Calculated properties

NiMg2 [I4/mcm] / PBE / ΔE (vs. P6222 phase) 2.56 meV atom⁻¹
SnO2 [P3121] / PBEsol / ΔE (vs. P6222 phase) -87.86 meV atom⁻¹